Computed values

When the trigonal BaSi$_{2}$(11-20) surface (10.1 Å thick film) is calculated with RPBE+D3, the density of states within about 0.2 eV of the Fermi level is 0.315 states/eV per atom.
We ran r2SCAN on a neutral vacancy on the N sublattice (5-fold site) in NaSi$_{2}$N$_{3}$ in No. 8 (supercell of 36 atoms) and found that its calculated widest gap near the Fermi level is 1.729 eV and its calculated gap between filled and empty levels is 1.222 eV.